C9H7ClN2O2 (No. 2) | HSE06 | theoretical smallest direct gap 2.54 eV | theoretical fundamental gap including spin–orbit effects 2.34 eV
Cd2CrF8Li (No. 65) | HSE06 | theoretical smallest direct gap 5.33 eV
Cd4Te3S (Pmm2) | GW (G0W0 from r²SCAN) | theoretical smallest direct gap 1.56 eV | Z(VBM) 0.77 | Z factor at the conduction band edge 0.80 | theoretical fundamental gap including spin–orbit effects 1.38 eV | theoretical SOC-corrected minimum direct gap 1.38 eV
Br7Cu2Fe2 (No. 15) | r²SCAN+U+rVV10 | theoretical smallest direct gap 0.32 eV